We ran rev-vdW-DF2 on Zr2HfN3 in P21/m (remark: doubtful: it includes the strain energy of another functional's geometry) and found that its energy of formation is -1.97 eV per atom.
When CrNbB2 in Amm2 is calculated with RPA@r2SCAN, the energy of formation is -0.59 eV per atom.